Relaxed structures from a DFT study of an O vacancy near the interface of amorphous Al2O3 on bixbyite In2O3(001)

They can include metastable forms and reference structures, such as a clean host or a free molecule. Learned potentials proposed many of the starting structures, and made any amorphous part.

A periodic cell (Al44In48O137, charge +2), relaxed in r2SCAN:
229
Lattice="10.1571 0 0 0 10.1571 0 0 0 26.5713" pbc="T T T"
O 6.476 4.227 0.023
O 8.761 6.395 0.002
O 1.915 4.592 0.189
O 3.824 9.587 0.377
In 7.83 2.843 1.077
In 0.084 5.045 1.112
In 5.285 0.708 1.219
In 5.279 5.636 1.173
In 7.636 7.878 1.171
In 2.571 8.011 1.175
In 0.122 10.098 1.173
In 2.706 2.92 1.254
O 9.235 1.439 2.138
O 6.298 9.22 2.103
O 4.186 4.207 2.194
O 1.156 6.582 2.183
O 3.963 6.947 2.331
O 3.644 1.461 2.532
O 8.701 4.264 2.454
O 6.746 6.464 2.47
O 9.048 8.824 2.496
O 1.614 9.383 2.451
O 6.46 1.894 2.582
O 1.334 3.78 2.653
In 7.753 0.279 3.36
In 2.636 5.369 3.355
In 9.95 2.816 3.717
In 0.414 7.884 3.725
In 5.507 7.887 3.675
In 4.891 2.816 3.756
In 2.659 0.301 4.044
In 7.741 5.329 4.047
O 3.965 8.831 4.741
O 1.326 1.83 4.835
O 6.425 3.778 4.825
O 9.051 6.903 4.801
O 8.721 1.382 4.879
O 3.633 4.24 4.898
O 1.689 6.466 4.897
O 6.755 9.295 4.853
O 6.282 6.537 5.209
O 1.238 9.224 5.219
O 4.093 1.448 5.274
O 9.173 4.145 5.252
In 0.131 0.593 6.242
In 0.129 5.668 6.25
In 2.656 7.869 6.239
In 7.722 7.86 6.231
In 5.203 10.062 6.233
In 2.671 2.799 6.253
In 7.757 2.791 6.253
In 5.207 4.991 6.258
O 6.327 1.442 7.181
O 1.244 4.126 7.218
O 4.079 6.522 7.198
O 9.171 9.191 7.172
O 3.632 9.284 7.548
O 1.713 1.349 7.586
O 9.104 1.806 7.645
O 6.78 4.209 7.56
O 8.708 6.435 7.555
O 6.389 8.826 7.626
O 4.014 3.743 7.675
O 1.324 6.893 7.655
In 7.753 0.227 8.41
In 2.663 5.311 8.452
In 0.499 2.755 8.785
In 5.555 2.763 8.785
In 4.861 7.848 8.768
In 9.937 7.848 8.775
In 2.662 0.215 9.124
In 7.773 5.297 9.107
O 6.417 6.868 9.832
O 6.785 1.326 9.93
O 4.013 1.773 9.93
O 9.116 3.715 9.865
O 1.329 8.795 9.912
O 8.718 9.261 9.947
O 1.721 4.167 10.005
O 3.636 6.421 9.973
O 6.366 4.098 10.307
O 9.212 6.476 10.333
O 4.074 9.184 10.325
O 1.244 1.399 10.374
In 5.207 0.546 11.31
In 7.798 2.737 11.267
In 0.157 4.921 11.322
In 5.252 5.633 11.28
In 2.676 7.84 11.32
In 7.74 7.814 11.285
In 0.124 10.011 11.33
In 2.685 2.708 11.36
O 4.149 4.052 12.208
O 6.288 9.141 12.229
O 9.182 1.38 12.383
O 1.254 6.443 12.385
O 6.443 1.811 12.604
O 8.783 4.125 12.615
O 6.821 6.369 12.592
O 4.034 6.888 12.687
O 9.108 8.771 12.673
O 1.671 9.191 12.707
O 3.631 1.312 12.843
O 1.411 3.669 12.807
In 7.676 0.13 13.431
In 2.777 5.29 13.43
In 4.957 2.728 13.812
In 10.017 2.705 13.895
In 0.413 7.741 13.854
In 5.538 7.741 13.91
In 7.904 5.305 14.133
In 2.59 0.055 14.286
O 4.094 4.407 14.88
O 8.933 6.972 14.902
O 6.968 8.971 14.897
O 6.75 3.534 15.014
O 4.168 9.004 14.998
O 1.055 1.357 15.085
O 8.692 1.075 15.224
O 5.822 1.22 15.153
O 9.39 4.161 15.271
O 2.138 6.205 15.303
O 6.203 6.185 15.252
O 1.184 8.835 15.564
Al 7.264 1.975 15.758
Al 7.949 8.029 15.942
Al 4.803 0.123 16.035
Al 10.131 0.102 16.103
Al 5.872 4.679 16.075
O 3.378 1.162 16.202
Al 3.113 4.899 16.313
O 1.67 3.827 16.436
Al 1.921 2.006 16.701
Al 0.099 4.75 16.652
Al 1.77 7.282 16.732
O 9.136 8.966 16.933
O 4.635 3.979 17.172
O 0.2 6.445 17.215
O 7.352 4.828 17.296
O 6.959 7.625 17.366
O 0.675 0.945 17.53
O 7.269 2.008 17.533
O 3.178 6.195 17.584
O 5.534 9.928 17.577
O 9.685 3.792 18.129
Al 7.933 3.468 18.301
Al 7.439 6.25 18.293
Al 9.853 8.01 18.341
O 1.504 8.254 18.306
O 2.418 2.607 18.454
Al 5.807 8.411 18.513
Al 4.12 3.054 18.559
Al 6.531 0.801 18.709
Al 0.985 3.473 19.16
Al 4.093 6.18 19.159
O 5.958 6.33 19.225
O 4.17 8.036 19.178
Al 0.802 0.598 19.269
O 5.036 1.741 19.431
O 8.745 6.865 19.369
O 6.822 9.368 19.584
O 9.754 9.435 19.601
O 6.962 3.835 19.718
O 4.165 4.405 19.678
Al 2.568 8.569 19.684
O 1.472 4.957 19.836
O 2.465 0.171 19.865
O 7.747 1.381 20.051
O 0.299 2.112 20.115
Al 8.277 9.786 20.622
Al 6.054 5.195 20.652
Al 3.961 0.926 20.813
Al 6.504 2.466 20.917
O 2.287 7.455 21.081
O 4.443 6.128 21.223
Al 8.578 6.754 21.18
Al 1.504 5.862 21.274
Al 3.813 4.185 21.438
Al 9.241 2.207 21.473
O 3.171 2.429 21.538
O 7.378 5.63 21.715
O 8.004 8.343 21.747
O 5.564 1.144 21.779
O 5.521 3.853 21.802
O 10.038 6.1 21.938
O 3.739 9.447 21.879
O 9.205 0.493 21.99
O 7.764 2.854 22.126
Al 3.955 7.601 22.176
O 0.105 3.367 22.432
O 2.385 4.665 22.375
Al 1.779 2.809 22.663
O 1.518 0.966 22.895
Al 6.996 4.145 23.105
Al 2.984 0.051 23.245
O 5.46 7.739 23.239
Al 9.93 4.946 23.324
Al 7.093 8.335 23.287
Al 0.043 0.079 23.366
Al 5.78 1.17 23.523
O 3.225 7.076 23.836
O 0.168 8.542 23.906
O 6.998 10.036 24
O 6.122 5.308 24.131
O 4.164 0.914 24.194
O 6.147 2.748 24.187
O 8.45 4.669 24.177
O 0.918 5.853 24.424
O 8.006 7.369 24.439
O 1.67 3.118 24.483
Al 4.877 6.484 24.53
Al 1.729 7.79 24.525
O 9.543 1.073 24.748
O 2.429 9.444 24.692
Al 2.207 4.747 25.049
O 3.981 4.866 25.19
Al 7.448 5.79 25.278
Al 8 0.381 25.388
Al 9.496 7.731 25.409
Al 0.453 2.305 25.538
Al 5.217 3.517 25.47
Al 3.204 0.589 25.77
O 5.868 6.858 26.113
O 1.078 7.801 26.214
O 8.793 9.19 26.312
O 4.201 2.207 26.39
O 7.025 1.196 26.543
O 1.57 1.269 26.547
O 9.593 3.297 26.526

A periodic cell (Al44In48O137, charge +2), relaxed in r2SCAN:
229
Lattice="10.1571 0 0 0 10.1571 0 0 0 26.5713" pbc="T T T"
O 1.432 1.089 0.031
O 6.92 1.064 0.049
O 6.474 4.01 0.169
O 3.698 9.452 0.363
In 5.103 5.528 1.076
In 2.472 7.881 1.089
In 2.658 2.75 1.245
In 0.03 4.938 1.15
In 7.476 7.725 1.17
In 0.047 9.937 1.154
In 5.174 0.513 1.256
In 7.699 2.62 1.299
O 9.222 1.329 2.138
O 1.109 6.448 2.118
O 4.101 4.061 2.176
O 6.213 9.098 2.189
O 3.849 6.822 2.318
O 8.677 4.137 2.479
O 6.63 6.278 2.478
O 8.96 8.669 2.477
O 1.539 9.217 2.451
O 3.571 1.324 2.554
O 1.292 3.693 2.633
O 6.364 1.695 2.683
In 7.707 0.105 3.407
In 2.602 5.263 3.364
In 9.929 2.716 3.747
In 5.426 7.734 3.688
In 0.364 7.77 3.707
In 4.814 2.706 3.78
In 2.594 0.17 4.048
In 7.678 5.232 4.053
O 3.912 8.721 4.744
O 1.292 1.734 4.839
O 6.371 3.675 4.823
O 9.002 6.804 4.796
O 8.681 1.276 4.875
O 3.587 4.148 4.907
O 1.634 6.378 4.871
O 6.697 9.167 4.892
O 6.24 6.436 5.233
O 1.175 9.125 5.219
O 4.03 1.342 5.286
O 9.127 4.051 5.256
In 2.607 7.785 6.24
In 7.679 7.771 6.249
In 5.162 9.975 6.241
In 0.091 0.507 6.256
In 2.635 2.709 6.269
In 7.711 2.703 6.253
In 5.167 4.902 6.27
In 0.082 5.585 6.251
O 6.282 1.37 7.185
O 1.214 4.054 7.208
O 4.041 6.449 7.194
O 9.124 9.118 7.175
O 3.587 9.21 7.542
O 1.669 1.278 7.586
O 9.068 1.742 7.646
O 6.755 4.142 7.563
O 8.678 6.366 7.558
O 1.28 6.817 7.645
O 6.354 8.759 7.643
O 3.982 3.671 7.678
In 7.708 0.17 8.418
In 2.637 5.255 8.452
In 0.462 2.705 8.784
In 5.539 2.718 8.799
In 4.824 7.793 8.77
In 9.913 7.799 8.777
In 2.647 0.174 9.121
In 7.741 5.255 9.114
O 6.395 6.837 9.842
O 6.77 1.298 9.94
O 3.989 1.739 9.927
O 9.096 3.683 9.872
O 1.307 8.763 9.885
O 8.698 9.226 9.94
O 1.69 4.129 9.989
O 3.611 6.384 9.968
O 6.351 4.072 10.314
O 9.179 6.445 10.335
O 4.068 9.161 10.314
O 1.232 1.376 10.361
In 5.184 0.536 11.323
In 7.787 2.724 11.282
In 0.138 4.898 11.314
In 5.245 5.622 11.294
In 2.669 7.827 11.304
In 7.712 7.802 11.289
In 0.103 10.006 11.308
In 2.669 2.69 11.353
O 4.132 4.044 12.171
O 6.273 9.143 12.235
O 1.242 6.437 12.346
O 9.178 1.385 12.378
O 6.423 1.826 12.61
O 6.811 6.367 12.618
O 9.086 8.777 12.649
O 1.679 9.209 12.649
O 8.776 4.125 12.654
O 4.031 6.893 12.686
O 3.637 1.322 12.843
O 1.38 3.667 12.775
In 7.665 0.154 13.426
In 2.754 5.279 13.396
In 4.955 2.767 13.828
In 0.405 7.758 13.784
In 10.012 2.735 13.924
In 5.524 7.752 13.93
In 7.916 5.324 14.161
In 2.582 0.075 14.257
O 3.976 4.349 14.828
O 8.967 6.98 14.901
O 6.988 8.976 14.876
O 4.18 9.074 15.009
O 1.111 1.429 15.079
O 6.777 3.594 15.052
O 8.726 1.127 15.195
O 5.868 1.284 15.157
O 2.172 6.278 15.244
O 6.174 6.192 15.282
O 9.402 4.162 15.382
O 1.149 8.909 15.422
Al 7.319 2.036 15.77
Al 8.012 8.079 15.918
Al 4.822 0.208 16.033
Al 0.017 0.178 16.073
Al 6.021 4.729 16.201
O 3.407 1.229 16.277
Al 3.15 4.967 16.291
O 1.702 3.904 16.445
Al 1.78 7.355 16.618
Al 1.955 2.111 16.721
Al 0.148 4.789 16.744
O 9.165 9.049 16.898
O 4.687 4.064 17.156
O 0.252 6.518 17.239
O 7.061 7.641 17.343
O 7.479 4.875 17.363
O 0.673 1.077 17.509
O 7.407 2.106 17.545
O 5.689 10.03 17.503
O 3.121 6.239 17.583
O 1.509 8.555 17.96
Al 9.908 8.08 18.282
Al 8.074 3.529 18.4
O 9.847 3.978 18.376
Al 7.467 6.306 18.356
Al 5.926 8.491 18.421
O 2.472 2.765 18.512
Al 4.194 3.173 18.576
Al 6.617 0.893 18.676
O 4.282 8.197 18.931
Al 0.834 0.651 19.222
Al 2.662 8.705 19.247
Al 3.925 6.374 19.252
O 5.979 6.44 19.253
O 5.11 1.813 19.402
O 8.8 6.911 19.387
Al 1.142 3.53 19.452
O 6.906 9.451 19.529
O 9.824 9.465 19.581
O 2.528 0.218 19.743
O 6.997 3.9 19.741
O 4.271 4.516 19.708
O 7.812 1.459 20.056
O 0.326 2.092 20.143
O 2.29 7.221 20.089
O 1.883 4.661 20.631
Al 5.944 5.223 20.603
Al 8.334 9.836 20.572
Al 4 0.913 20.736
Al 6.506 2.521 20.918
O 4.422 6.26 21.218
Al 8.545 6.758 21.176
O 3.131 2.325 21.424
Al 1.633 6.276 21.371
Al 9.246 2.201 21.491
Al 3.656 4.127 21.463
O 7.975 8.38 21.677
O 5.571 1.16 21.753
O 5.48 3.899 21.816
O 7.28 5.697 21.755
O 3.811 9.374 21.765
O 10.071 6.141 21.881
O 9.148 0.494 22.031
O 7.773 2.915 22.124
Al 4.085 7.636 22.214
O 0.252 3.28 22.395
Al 1.889 2.582 22.743
O 1.498 0.729 22.83
O 2.424 7.21 22.771
Al 6.972 4.239 23.049
O 2.869 4.207 23.063
Al 10.084 4.857 23.182
Al 7.073 8.565 23.159
Al 2.946 9.978 23.166
Al 10.123 0.062 23.429
O 5.435 7.785 23.392
Al 5.662 1.212 23.507
O 10.13 8.487 23.921
O 8.596 4.576 23.989
O 6.93 10.142 23.977
O 4.042 0.81 24.121
O 6.071 2.734 24.232
Al 1.529 7.594 24.338
O 1.061 5.662 24.352
O 7.738 7.558 24.438
O 1.64 2.707 24.505
O 6.351 5.167 24.52
O 2.512 9.106 24.606
O 9.486 1.036 24.842
Al 2.333 4.381 24.85
Al 6.121 6.843 24.776
Al 7.929 0.345 25.432
Al 9.309 7.657 25.407
Al 5.155 3.357 25.6
Al 7.899 4.669 25.616
Al 3.098 0.434 25.722
Al 0.385 2.387 25.703
O 3.898 4.622 25.729
O 0.944 7.645 26.112
O 9.067 3.353 26.32
O 8.667 9.088 26.349
O 4.149 1.963 26.412
O 1.417 3.918 26.514
O 8.703 6.166 26.458
O 5.817 7.118 26.46

A periodic cell (Al44In48O137, charge +1, net moment 1 μB), relaxed in r2SCAN:
229
Lattice="10.1571 0 0 0 10.1571 0 0 0 26.5713" pbc="T T T"
O 6.48 4.236 -0.002
O 1.913 4.576 0.184
O 3.831 9.582 0.364
In 7.829 2.841 1.077
In 0.085 5.039 1.118
In 5.287 0.695 1.222
In 5.277 5.641 1.175
In 7.653 7.872 1.194
In 2.57 8 1.168
In 0.129 10.098 1.19
In 2.708 2.91 1.26
O 9.231 1.44 2.141
O 6.301 9.213 2.109
O 4.192 4.196 2.188
O 1.152 6.575 2.184
O 3.963 6.941 2.343
O 3.648 1.451 2.53
O 8.701 4.257 2.454
O 6.748 6.453 2.472
O 9.053 8.824 2.51
O 1.626 9.371 2.459
O 6.463 1.892 2.576
O 1.336 3.776 2.654
In 7.751 0.276 3.368
In 2.641 5.366 3.358
In 9.953 2.81 3.72
In 0.418 7.876 3.732
In 5.502 7.879 3.683
In 4.895 2.81 3.756
In 2.664 0.291 4.047
In 7.743 5.32 4.05
O 1.328 1.822 4.84
O 6.426 3.768 4.834
O 9.053 6.894 4.81
O 3.967 8.826 4.76
O 8.723 1.374 4.89
O 3.635 4.234 4.903
O 1.691 6.456 4.908
O 6.755 9.289 4.863
O 6.284 6.529 5.217
O 1.24 9.215 5.232
O 4.097 1.445 5.279
O 9.174 4.135 5.258
In 0.131 0.584 6.245
In 2.657 7.861 6.245
In 7.723 7.853 6.233
In 5.203 10.055 6.237
In 2.672 2.793 6.253
In 7.758 2.783 6.256
In 5.207 4.985 6.258
In 0.131 5.66 6.251
O 6.327 1.434 7.194
O 1.244 4.117 7.229
O 4.081 6.513 7.212
O 9.173 9.183 7.187
O 1.713 1.343 7.596
O 6.779 4.199 7.571
O 8.71 6.427 7.566
O 6.393 8.818 7.639
O 3.635 9.275 7.564
O 9.102 1.798 7.657
O 4.012 3.736 7.685
O 1.328 6.884 7.67
In 7.753 0.219 8.413
In 2.664 5.303 8.455
In 0.5 2.748 8.785
In 5.555 2.754 8.785
In 4.862 7.84 8.77
In 9.938 7.84 8.776
In 2.662 0.208 9.127
In 7.774 5.288 9.107
O 6.415 6.858 9.843
O 6.786 1.315 9.942
O 4.014 1.766 9.944
O 9.118 3.708 9.875
O 1.327 8.787 9.924
O 1.722 4.16 10.019
O 3.636 6.409 9.986
O 8.716 9.254 9.96
O 6.367 4.088 10.319
O 9.21 6.47 10.346
O 4.072 9.175 10.339
O 1.243 1.393 10.386
In 5.21 0.537 11.309
In 7.798 2.727 11.268
In 0.157 4.915 11.322
In 5.251 5.624 11.28
In 2.675 7.83 11.322
In 7.739 7.806 11.285
In 0.122 10.003 11.329
In 2.683 2.701 11.363
O 4.15 4.044 12.221
O 6.285 9.131 12.239
O 9.183 1.37 12.392
O 1.251 6.433 12.397
O 6.446 1.8 12.614
O 8.785 4.115 12.622
O 6.818 6.362 12.601
O 4.03 6.88 12.698
O 9.104 8.764 12.683
O 1.668 9.18 12.716
O 1.417 3.661 12.823
O 3.63 1.304 12.856
In 7.677 0.12 13.432
In 2.778 5.283 13.434
In 4.957 2.721 13.81
In 10.017 2.698 13.895
In 0.408 7.734 13.854
In 5.537 7.735 13.91
In 7.903 5.297 14.134
In 2.588 0.046 14.287
O 4.104 4.41 14.892
O 8.931 6.962 14.909
O 6.963 8.967 14.905
O 6.747 3.526 15.017
O 4.163 8.994 15.006
O 1.051 1.347 15.092
O 8.688 1.065 15.232
O 5.812 1.216 15.163
O 9.386 4.15 15.277
O 2.136 6.192 15.311
O 6.205 6.182 15.26
O 1.18 8.824 15.572
Al 7.26 1.966 15.759
Al 7.942 8.018 15.943
Al 4.796 0.114 16.04
Al 10.125 0.091 16.104
Al 5.858 4.671 16.068
O 3.371 1.15 16.217
Al 3.11 4.891 16.321
O 1.668 3.817 16.439
Al 1.913 1.994 16.705
Al 0.096 4.74 16.655
Al 1.765 7.274 16.735
O 9.13 8.955 16.935
O 4.631 3.966 17.178
O 0.197 6.434 17.218
O 7.346 4.818 17.294
O 6.955 7.617 17.369
O 0.666 0.934 17.533
O 7.263 1.996 17.533
O 3.173 6.186 17.592
O 5.531 9.916 17.58
O 9.677 3.779 18.127
Al 7.924 3.458 18.297
Al 7.433 6.239 18.292
Al 9.847 8 18.343
O 1.498 8.246 18.307
O 2.408 2.596 18.457
Al 5.802 8.399 18.515
Al 4.111 3.041 18.561
Al 6.526 0.789 18.711
Al 0.975 3.462 19.161
Al 4.085 6.172 19.17
O 5.95 6.319 19.221
O 4.165 8.03 19.178
Al 0.794 0.587 19.271
O 5.028 1.727 19.429
O 8.739 6.856 19.367
O 6.816 9.356 19.585
O 9.747 9.424 19.601
O 6.951 3.822 19.713
O 4.151 4.393 19.677
Al 2.563 8.56 19.683
O 1.453 4.953 19.824
O 2.457 0.162 19.861
O 7.739 1.368 20.048
O 0.29 2.1 20.113
Al 8.27 9.775 20.626
Al 6.05 5.184 20.65
Al 3.957 0.913 20.817
Al 6.499 2.454 20.917
O 2.281 7.439 21.069
O 4.44 6.12 21.212
Al 8.574 6.746 21.181
Al 1.496 5.848 21.27
Al 3.81 4.168 21.436
Al 9.239 2.196 21.477
O 3.168 2.415 21.534
O 7.376 5.618 21.702
O 7.997 8.334 21.746
O 5.562 1.131 21.777
O 5.517 3.841 21.794
O 10.031 6.088 21.933
O 3.728 9.437 21.87
O 9.2 0.483 21.988
O 7.76 2.845 22.12
Al 3.951 7.592 22.173
O 0.102 3.359 22.422
O 2.38 4.65 22.355
Al 1.774 2.797 22.66
O 1.512 0.952 22.879
Al 6.992 4.132 23.109
Al 2.975 0.036 23.245
O 5.454 7.735 23.227
Al 9.922 4.934 23.324
Al 7.088 8.324 23.292
Al 0.039 0.067 23.368
Al 5.777 1.158 23.525
O 3.217 7.072 23.817
O 0.16 8.528 23.893
O 6.998 10.028 23.996
O 6.118 5.308 24.107
O 4.158 0.901 24.183
O 6.138 2.742 24.176
O 8.442 4.655 24.172
O 0.923 5.828 24.403
O 8.003 7.351 24.43
O 1.663 3.103 24.471
Al 4.866 6.47 24.524
Al 1.72 7.776 24.521
O 9.541 1.066 24.74
O 2.417 9.435 24.689
Al 2.2 4.727 25.049
O 3.972 4.844 25.152
Al 7.429 5.775 25.286
Al 8 0.371 25.393
Al 9.485 7.72 25.413
Al 0.453 2.294 25.542
Al 5.21 3.506 25.469
Al 3.204 0.586 25.77
O 5.843 6.844 26.091
O 1.064 7.766 26.197
O 8.786 9.179 26.308
O 4.203 2.202 26.379
O 7.02 1.2 26.53
O 1.583 1.271 26.536
O 9.591 3.292 26.519
O 8.749 6.382 26.567

A periodic cell (Al44In48O137, charge +2), relaxed in r2SCAN:
229
Lattice="10.1571 0 0 0 10.1571 0 0 0 26.5713" pbc="T T T"
O 6.452 4.024 0.193
O 1.793 4.295 0.2
O 3.837 9.429 0.358
In 5.152 5.537 1.012
In 0.036 4.988 1.114
In 7.58 7.737 1.145
In 2.582 7.857 1.136
In 0.161 9.966 1.125
In 2.691 2.78 1.336
In 7.9 2.769 1.254
In 5.197 0.501 1.391
O 9.275 1.32 2.147
O 1.164 6.472 2.138
O 6.319 9.106 2.142
O 4.161 4.093 2.192
O 3.957 6.838 2.342
O 1.64 9.265 2.444
O 8.755 4.209 2.53
O 6.684 6.318 2.457
O 9.053 8.7 2.45
O 3.628 1.337 2.603
O 6.47 1.744 2.601
O 1.345 3.685 2.72
In 7.808 0.136 3.383
In 2.65 5.276 3.362
In 5.5 7.742 3.68
In 0.421 7.789 3.696
In 4.899 2.743 3.776
In 9.977 2.738 3.781
In 2.64 0.183 4.089
In 7.723 5.271 4.06
O 3.979 8.737 4.749
O 6.434 3.694 4.828
O 9.055 6.836 4.8
O 8.73 1.299 4.889
O 1.338 1.734 4.874
O 3.648 4.164 4.918
O 1.69 6.392 4.881
O 6.761 9.194 4.859
O 6.288 6.455 5.243
O 1.22 9.13 5.229
O 4.097 1.368 5.29
O 9.165 4.075 5.285
In 2.658 7.791 6.243
In 7.729 7.793 6.245
In 5.214 9.986 6.234
In 0.136 0.516 6.272
In 2.684 2.726 6.273
In 7.758 2.721 6.268
In 5.209 4.918 6.277
In 0.129 5.605 6.254
O 6.327 1.38 7.189
O 1.255 4.066 7.218
O 4.081 6.458 7.206
O 9.167 9.13 7.188
O 3.627 9.225 7.547
O 1.712 1.292 7.603
O 6.784 4.149 7.57
O 8.714 6.378 7.562
O 6.392 8.768 7.634
O 9.106 1.745 7.659
O 4.016 3.685 7.691
O 1.321 6.834 7.656
In 7.745 0.176 8.424
In 2.667 5.261 8.46
In 0.495 2.713 8.792
In 5.561 2.716 8.798
In 4.855 7.805 8.774
In 9.943 7.801 8.784
In 2.671 0.175 9.131
In 7.767 5.261 9.114
O 6.417 6.839 9.838
O 6.787 1.292 9.941
O 4.01 1.742 9.939
O 9.115 3.685 9.866
O 1.329 8.763 9.911
O 1.713 4.135 10.006
O 3.63 6.39 9.978
O 8.723 9.227 9.953
O 6.36 4.072 10.313
O 9.204 6.447 10.338
O 4.08 9.157 10.329
O 1.248 1.37 10.379
In 5.199 0.53 11.325
In 7.795 2.72 11.272
In 0.153 4.901 11.322
In 5.252 5.617 11.288
In 2.675 7.823 11.323
In 7.739 7.797 11.291
In 0.124 9.992 11.331
In 2.679 2.688 11.364
O 4.139 4.043 12.201
O 6.289 9.133 12.231
O 9.184 1.373 12.378
O 1.245 6.437 12.378
O 6.436 1.808 12.611
O 8.77 4.122 12.616
O 6.814 6.366 12.597
O 4.034 6.884 12.69
O 9.109 8.763 12.675
O 1.677 9.185 12.706
O 3.628 1.311 12.849
O 1.401 3.664 12.801
In 7.681 0.135 13.425
In 2.764 5.288 13.42
In 4.949 2.745 13.815
In 9.999 2.719 13.897
In 0.423 7.741 13.86
In 5.526 7.761 13.916
In 7.9 5.325 14.134
In 2.576 0.07 14.29
O 4.066 4.423 14.866
O 8.929 6.994 14.904
O 6.966 8.997 14.891
O 6.739 3.568 15.013
O 4.163 9.035 15.005
O 1.053 1.393 15.084
O 8.686 1.115 15.216
O 5.809 1.255 15.16
O 9.387 4.193 15.266
O 6.186 6.215 15.251
O 2.124 6.255 15.284
O 1.175 8.878 15.555
Al 7.255 2.008 15.754
Al 7.96 8.07 15.936
Al 4.787 0.162 16.041
Al 10.129 0.152 16.102
Al 5.883 4.717 16.086
O 3.363 1.198 16.215
Al 3.107 4.951 16.3
O 1.664 3.879 16.424
Al 0.092 4.797 16.644
Al 1.912 2.061 16.7
Al 1.762 7.329 16.722
O 9.137 9.019 16.926
O 4.625 4.041 17.164
O 0.193 6.492 17.209
O 7.356 4.876 17.291
O 6.979 7.672 17.359
O 0.656 1.015 17.53
O 7.261 2.065 17.526
O 3.167 6.251 17.571
O 5.544 9.975 17.57
O 9.68 3.846 18.125
Al 7.932 3.516 18.303
Al 7.453 6.299 18.29
Al 9.851 8.075 18.339
O 1.496 8.323 18.271
O 2.4 2.679 18.455
Al 5.827 8.46 18.506
Al 4.102 3.127 18.551
Al 6.517 0.862 18.704
Al 4.088 6.259 19.148
O 4.173 8.112 19.144
Al 0.973 3.548 19.166
O 5.961 6.407 19.205
Al 0.787 0.687 19.273
O 5.016 1.81 19.396
O 8.754 6.923 19.373
Al 2.566 8.648 19.632
O 6.831 9.435 19.577
O 9.756 9.511 19.596
O 6.962 3.93 19.714
O 4.153 4.482 19.668
O 2.454 0.248 19.838
O 1.44 5.03 19.848
O 7.738 1.462 20.034
O 0.292 2.2 20.14
Al 8.285 9.878 20.613
Al 6.057 5.295 20.654
Al 3.947 1.007 20.778
Al 6.528 2.562 20.902
O 2.286 7.528 21.007
O 4.463 6.225 21.192
Al 8.586 6.829 21.186
Al 1.505 5.948 21.279
Al 3.813 4.262 21.422
Al 9.264 2.311 21.527
O 3.182 2.508 21.535
O 5.576 1.219 21.72
O 7.349 5.752 21.736
O 8.017 8.43 21.726
O 5.518 3.936 21.805
O 3.748 9.544 21.839
O 9.22 0.587 21.999
O 10.039 6.172 21.971
O 7.766 2.975 22.118
Al 3.952 7.696 22.122
O 2.402 4.754 22.361
O 0.123 3.44 22.516
Al 1.821 2.916 22.7
O 1.556 1.059 22.918
Al 6.899 4.219 23.145
Al 3.013 0.117 23.237
O 5.444 7.875 23.28
Al 7.107 8.405 23.256
Al 0.075 0.17 23.371
Al 5.81 1.167 23.436
Al 9.902 5.025 23.364
O 3.16 7.198 23.668
O 0.169 8.624 23.896
O 7.059 10.101 23.957
O 4.243 0.893 24.21
O 6.205 2.721 24.166
O 8.375 4.758 24.164
O 5.97 5.382 24.193
O 8.036 7.435 24.379
O 1.8 3.236 24.503
O 0.887 5.926 24.501
Al 1.721 7.852 24.503
Al 4.812 6.676 24.585
O 2.444 9.488 24.67
O 9.609 1.155 24.771
Al 2.21 4.904 25.202
Al 7.42 5.921 25.209
Al 8.049 0.46 25.35
Al 9.487 7.801 25.396
Al 0.565 2.397 25.595
O 3.68 5.809 25.744
Al 3.251 0.504 25.793
Al 5.795 2.684 25.848
O 6.109 6.905 26.194
O 1.034 7.953 26.222
O 8.731 9.252 26.299
O 6.93 1.333 26.401
O 4.279 1.969 26.519
O 9.527 3.254 26.542
O 8.815 6.403 26.519
O 1.632 1.252 26.562
